First-principles data

Calculations on an O atom (bonded to 1 Ga and 3 Zn at 1.90 to 2.16 Å) in amorphous InGaZnO4 (cooled at 270 K/ps) (defect-free, quenched sample 1) with LAK on r2SCAN geometries (remark: such values missed their lab check; a learned potential made the glass) yield a quadrupole coupling C_Q of ¹⁷O of -4.32 MHz.